Simulation summary

harmonic transition-state theory on optB88-vdW//rev-vdW-DF2 predicts that the reaction RuO(chd)* → Ru(chd)* + O* on Ru(10-15) (chd: 1,3-cyclohexadiene) (remark: the same calculation in rev-vdW-DF2 missed its lab check on barriers) has a log10(k1/s⁻¹), forward step, T = 200 °C of 7.5, a log10(k1/s⁻¹), forward step, T = 300 °C of 8.6, a log10(k1/s⁻¹), forward step, T = 400 °C of 9.4 and a log₁₀(k_−1/s⁻¹), reverse step, per site with θ = 1 for each reacting adsorbate, T = 300 °C of 3.8. harmonic transition-state theory on RPBE//rev-vdW-DF2 gives the reaction Ir(cyclo[C(CHCH3)CHCHCHCH])(cod)* → Ir(cod)* + cyclo[C(CHCH3)CHCHCHCH]* on Ir(111) (cod: 1,5-cyclooctadiene) a log10(k1/s⁻¹), forward step, T = 200 °C of 11.0, a log10(k1/s⁻¹), forward step, T = 300 °C of 11.4, a log10(k1/s⁻¹), forward step, T = 400 °C of 11.8 and a log₁₀(k_−1/s⁻¹), reverse step, per site with θ = 1 for each reacting adsorbate, T = 300 °C of 2.6.